Simulation summary

We ran PBEsol on HfZrGe2O8 [I-4] and found that its calculated band gap is 4.0 eV.

We ran WC on wurtzite GaAs [P63mc] (+3% biaxial strain in the (11-20) plane) and found that its calculated band gap is 0.0 eV. When GaAs (phase not stated) is measured, the band gap is 1.42 eV (approximate, undoped).

When SrYIr4 [F-43m] is calculated with N12-SX, the calculated band gap is 0.0 eV.

We ran r2SCAN on RbIrSe2 [R3m] (on the lattice of KIrSe2) and found that its calculated band gap is 1.3 eV.